Simulation summary

K2CuTaSe4 (Fddd) was studied in r2SCAN+rVV10, where its enthalpy of formation equals -1.09 eV atom⁻¹.
KSbSe2 (R-3m, #166) was studied in r2SCAN+rVV10, where its enthalpy of formation equals -0.79 eV atom⁻¹.
Within PBE, CoCeSi2 (Cmcm, #63) is found to have an enthalpy of formation of -0.78 eV atom⁻¹.
Within r2SCAN, ZnIr2B2 (I4/mmm, #139) is found to have an enthalpy of formation of -0.35 eV atom⁻¹.
Bi2Os (Pnnm, #58) was studied in r2SCAN, where its enthalpy of formation equals 0.39 eV atom⁻¹.
Within r2SCAN+rVV10, cesium hexafluorohafnate (P-3m1, #164) is found to have an enthalpy of formation of -3.76 eV atom⁻¹.
Within r2SCAN, LiKSe (P4/nmm, #129) is found to have an enthalpy of formation of -1.41 eV atom⁻¹.
Within r2SCAN, CaNiH3 (Pm-3m) is found to have an enthalpy of formation of -0.52 eV atom⁻¹.
half-Heusler MgLiSb was studied in r2SCAN+rVV10, where its enthalpy of formation equals -0.68 eV atom⁻¹.
Ba2SbI (R-3m) was studied in r2SCAN+rVV10, where its enthalpy of formation equals -1.67 eV atom⁻¹.
Within r2SCAN, MgNaAs (P4/nmm, #129) is found to have an enthalpy of formation of -0.80 eV atom⁻¹.
La3SnN (Pm-3m) was studied in r2SCAN, where its enthalpy of formation equals -1.15 eV atom⁻¹.
Within r2SCAN, AlAgCs2F6 (Fm-3m, #225) is found to have an enthalpy of formation of -3.06 eV atom⁻¹.
tantalum dihydride (Fm-3m, #225) was studied in r2SCAN, where its enthalpy of formation equals -0.11 eV atom⁻¹.
rubidium hexafluoroplumbate (P-3m1, #164) was studied in r2SCAN, where its enthalpy of formation equals -2.64 eV atom⁻¹.
α-diplatinum silicide was studied in r2SCAN, where its enthalpy of formation equals -0.77 eV atom⁻¹. In experiments on Pt2Si (I4/mmm), the formation enthalpy is -213 kJ/mol (298 K).